Simulation summary

crystal & symmetry & case & method & remark & result \\
\hline
SiH$_3$SiHSiH$_3$ on the Si-terminated RhSi(011) surface (MnP type, axes b < a < c) with a precoverage of 12.6 Si per nm² & - & 1.58 nm² cell & RPBE//rev-vdW-DF2 & the same calculation in rev-vdW-DF2 missed its lab check on clean surfaces; the search may have missed a lower arrangement of the layer & formation energy with SiH$_4$(g) and H$_2$(g) as reference states -0.07 eV \\
Mo$_3$Si & #223 & neutral point defect Vac$_{Mo}$ & DFT (r2SCAN) & not checked against measurements & E$_f$ (bulk Mo reference) 2.22 eV \\
CH$_3$CHCHC–TiSi$_2$(131) adsorption system (Strukturbericht C54 substrate, Si/Ti termination, Miller indices in the a < b < c setting) & - & - & RPBE//rev-vdW-DF2 & the same calculation in rev-vdW-DF2 missed its lab check & formation energy with CH$_4$(g) and H$_2$(g) as reference states 4.39 eV \\
hafnium in place of silicon close to where SiO$_2$ meets the polar surfaces of the 4H polytype of SiC & - & 2.5 Å into the amorphous SiO2 from interface 2, the C face, (000-1), of 4H-SiC against SiO2, at a site bonded to 1 C + 3 O, Fermi level at the VBM of 4H-SiC, against hcp Hf and Si & HISS & one site in one model; includes a wider rearrangement of the stack; its rebonding leaves an atom further out short of a bond; a hybrid's energy for a metal is a doubtful reference; not checked against measurements & E$_f$ (q = +2) -1.91 eV; E$_f$ (q = +1) -1.88 eV; E$_f$ (q = 0) 0.21 eV; E$_f$ (q = -1) 1.72 eV; E$_f$ (q = -2) 4.78 eV \\
interstitial O near the SiO$_2$/Si$_{0.5}$Ge$_{0.5}$(001) interface, with the Si$_{0.5}$Ge$_{0.5}$ strained to Si & - & 0.3 Å into the amorphous SiO2 from interface 1, bonded to 2 Si at charge 0, bonded to 2 Si at charge -2, Fermi level at the VBM of Si0.5Ge0.5, against O2 molecules & hybrid DFT (HSE06) & one site in one model; its rebonding leaves an atom further out short of a bond; not checked against measurements & E$_f$ (q = -1) -0.37 eV; E$_f$ (q = -2) 0.26 eV \\
CF$_2$C(O)O on Rh(100) & - & - & rev-vdW-DF2 & this method missed its lab check & energy of formation from H$_2$O(g), CH$_4$(g), HF(g) and H$_2$(g) 3.55 eV \\
Zr(CH3C(CH2)CH3)CpCl2 adsorbed on Al-terminated D023-ZrAl3(110) & - & - & r²SCAN+rVV10//rev-vdW-DF2 & the same calculation in rev-vdW-DF2 missed its lab check; a bond is so stretched that an adsorbate may be little more than its pieces; some starts fell apart, so it may be short-lived & formation energy ΔE$_f$ with respect to solid zirconium and gaseous CH$_4$, HCl and H$_2$ 4.06 eV \\
H interstitial near the Al$_2$O$_3$–Ge(001) interface & - & 5.8 Å into the amorphous Al2O3 from interface 2, the lower (001) face of Ge against Al2O3, bonded to 1 O at charge +1, bonded to 2 Al at charge -1, Fermi level at the VBM of Ge, against H2 molecules & hybrid DFT (HSE06) & one site in one model; includes a wider rearrangement of the stack; not checked against measurements & E$_f$ (q = +1) -1.21 eV \\
interstitial O in amorphous In-Ga-Zn oxide (In:Ga:Zn = 5:1:3) & - & at a site where it rests at charge 0 as a peroxide ion, with O bonded to Zn at 1.97 Å, In at 2.35 Å, and O bonded to In at 2.11 Å, In at 2.16 Å, Fermi level at the conduction band minimum, against ½O2 & DFT (r2SCAN) & a learned potential made the glass; not checked against measurements, and a related check on crystals missed; one site in one model & E$_f$ (q = -2) -0.13 eV \\
adsorbed SiHI$_2$ on dmap-precovered (1.9 nm⁻²) Ni/Si-terminated NiSi(111) & - & 1.54 nm² cell, dmap: 1-dimethylamino-2-propoxide & RPBE//rev-vdW-DF2 & the same calculation in rev-vdW-DF2 missed its lab check on clean surfaces; the layer has a lower arrangement that the search missed & formation energy E$_f$ with respect to gaseous HI, SiH$_4$ and H$_2$ -0.87 eV \\
atomic H adsorbed on Ru(10-15) precovered with 1.2 cymene per nm² & - & 1.69 nm² cell, cymene: p-cymene & RPBE//rev-vdW-DF2 & the same calculation in rev-vdW-DF2 missed its lab check on clean surfaces & ΔE$_{form}$, H$_2$(g) reference -0.74 eV \\
OH on the Al/Cu-terminated (101) facet of the θ phase of CuAl$_2$ & - & - & optB88-vdW//rev-vdW-DF2 & the same calculation in rev-vdW-DF2 missed its lab check & formation energy with H$_2$O(g) and H$_2$(g) as reference states -1.27 eV \\
SiH$_3$SiH$_2$ adsorbed at Ir(111) with 2.5 nm⁻² of pre-adsorbed Me-amd & - & 1.61 nm² cell, Me-amd: N,N'-dimethylacetamidinate & optB88-vdW//rev-vdW-DF2 & the same calculation in rev-vdW-DF2 missed its lab check on clean surfaces; a bond is so stretched that an adsorbate may be little more than its pieces & formation energy with SiH$_4$(g) and H$_2$(g) as reference states -1.91 eV \\
SiH$_3$SiH$_2$SiH$_2$ adsorbed on the Si-terminated (111) face of CoSi$_2$ after preadsorption of 1.8 PF$_3$ species per nm² & - & 1.12 nm² cell & rev-vdW-DF2 & this method missed its lab check on clean surfaces & formation energy with SiH$_4$(g) and H$_2$(g) as reference states -0.97 eV \\
atomic C adsorbed on Al-terminated γ-TiAl(110) precovered with 15.3 Al per nm² & - & 1.37 nm² cell & optB88-vdW//rev-vdW-DF2 & the same calculation in rev-vdW-DF2 missed its lab check on clean surfaces & formation energy with CH$_4$(g) and H$_2$(g) as reference states 1.15 eV; ΔΔE_ads vs. clean surface (positive = weaker binding) -0.02 eV \\
Al$_2$SiO$_5$/GaN(0001) interface with a nearby oxygen vacancy & - & 3.7 Å into the amorphous Al2SiO5 from interface 2, the N face, (000-1), of GaN against Al2SiO5, at a site bonded to 1 Al + 1 Si, Fermi level at the VBM of GaN, against O2 molecules & DFT (r2SCAN) & one site in one model; not checked against measurements & E$_f$ (q = +1) 3.08 eV \\
SiH2Cl adsorbed on Co/Si-terminated CoSi(100) precovered with 3.4 CO per nm² & - & 1.17 nm² cell & r²SCAN+rVV10//rev-vdW-DF2 & the same calculation in rev-vdW-DF2 missed its lab check on clean surfaces; the slab's lower magnetic state isn't used & formation energy E$_f$ with respect to gaseous SiH$_4$, HCl and H$_2$ -2.65 eV; ΔΔE_ads vs. clean surface (positive = weaker binding) -0.10 eV \\
a-In-Ga-O (In:Ga = 1:1) containing an Cl_i defect & - & at a site where it rests at charge -1 as a chloride ion, with Cl bonded to In at 2.46 Å, In at 2.66 Å, Fermi level at the conduction band minimum, against ½Cl2 & DFT (r2SCAN) & a learned potential made the glass; not checked against measurements; one site in one model & E$_f$ (q = -1) -0.10 eV \\
H interstitial near the HfO$_2$–Ge(001) interface & - & 0.4 Å into the Ge from interface 2, the lower (001) face of Ge against HfO2, bonded to 1 O at charge +1, bonded to 1 O at charge -1, Fermi level at the VBM of Ge, against H2 molecules & DFT (r2SCAN) & one site in one model; its rebonding leaves an atom further out short of a bond; not checked against measurements & E$_f$ (q = 0) 1.53 eV \\
O vacancy near the interface of monoclinic ZrO$_2$(001) on amorphous SiO$_2$ & - & 3.5 Å into the amorphous SiO2 from interface 2, at a site bonded to 2 Si, Fermi level at the VBM of monoclinic ZrO2, against O2 molecules & HISS & one site in one model; not checked against measurements & E$_f$ (q = +1) 3.68 eV; E$_f$ (q = 0) 5.38 eV \\
interstitial O near the SiO$_2$/Si$_{0.75}$Ge$_{0.25}$(001) interface, with the Si$_{0.75}$Ge$_{0.25}$ strained to Si & - & 2.5 Å into the Si0.75Ge0.25 from interface 1, bonded to 2 Si at charge 0, Fermi level at the VBM of Si0.75Ge0.25, against O2 molecules & DFT (r2SCAN) & one site in one model; not converged with the cell's size; not checked against measurements & E$_f$ (q = 0) -3.30 eV \\
H interstitial near the Si$_3$N$_4$–Si(001) interface & - & 1.5 Å into the amorphous Si3N4 from interface 2, bonded to 1 N at charge +1, bonded to 1 Si at charge -1, Fermi level at the VBM of Si, against H2 molecules & HISS & one site in one model; its depth differs with its charge; not checked against measurements & E$_f$ (q = -1) 1.51 eV \\
interstitial H near the interface of SiO2 on GaN(1-100) & - & 0.1 Å into the amorphous SiO2 from interface 1, bonded to 1 O at charge +1, bonded to 1 Si at charge -1, Fermi level at the VBM of GaN, against H2 molecules & hybrid DFT (HSE06) & one site in one model; its depth differs with its charge; not checked against measurements & E$_f$ (q = +1) -2.66 eV \\
interstitial O near the interface of monoclinic HfO2(001) on amorphous SiO2 & - & 5.4 Å into the amorphous SiO2 from interface 2, bonded to 2 Si at charge 0, bonded to 2 Si at charge -2, Fermi level at the VBM of monoclinic HfO2, against O2 molecules & DFT (r2SCAN) & one site in one model; the defect moves or rebonds away from this site; not converged with the cell's size; not checked against measurements & E$_f$ (q = -2) 4.58 eV \\